{"formula": "GeSi5", "sg": "I-4m2", "case": "external pressure of 4 GPa", "xc": "Tersoff (force field)", "remark": "without LO-TO splitting", "highest zone-center phonon [cm-1]": 554}
{"formula": "NaAlH4", "sg": "I41/a", "xc": "PBE+D3", "calculated band gap [eV]": 4.67}
{"formula": "FeReO5", "sg": "P4/n", "xc": "PBE+U", "lattice constant a [Å]": 7.266, "lattice constant c [Å]": 3.765}
{"formula": "Sn3Ge", "sg": "C2/m", "case": "+0.75% [100] uniaxial strain", "xc": "SevenNet-0 (machine-learned potential)", "remark": "doubtful: it relaxed to a cell whose proportions differ from the given one's by over 8%", "volume [Å³/atom]": 26.8}
{"formula": "marcasite-type RuSb2", "sg": "Pnnm", "case": "biaxial ε_∥ = +2%, (001) plane", "xc": "rev-vdW-DF2", "energy relative to the unstrained cell [meV/atom]": 15.31, "mean in-plane stress, positive in tension [GPa]": 5.281}
{"formula": "TiTa2Nb2N5", "sg": "C2/m", "case": "-1% biaxial strain in the (001) plane", "xc": "SevenNet-l3i5 (machine-learned potential)", "volume [Å³/atom]": 10.6}
{"formula": "LiFeN", "sg": "P63mc", "case": "+1.5% [0001] uniaxial strain", "xc": "GW (G0W0 from PBE)", "calculated band gap [eV]": 0.48}
{"formula": "Ca3PbF8", "sg": "Cmmm", "case": "(001) in-plane biaxial strain of +3%, no out-of-plane cell relaxation", "xc": "GGA-PBE", "energy relative to the unstrained cell [meV/atom]": 11.75, "mean in-plane stress, positive in tension [GPa]": 4.327}